DFT results

1. W3Mo in Cmmm, No. 65, keeping the W3Cr lattice: SevenNet-l3i5 (machine-learned potential) lowest zone-centre optic mode frequency (negative when imaginary) 53.68 cm^-1
2. TiGaSi in Cmcm, No. 63, P = 3 GPa: PBEsol lowest zone-centre optic mode frequency (negative when imaginary) 114.8 cm^-1